First-principles data

compound & symmetry & method & net magnetization [μB/atom] \\
\hline
FeZrO4 & P1 & r2SCAN+U & 0.03 \\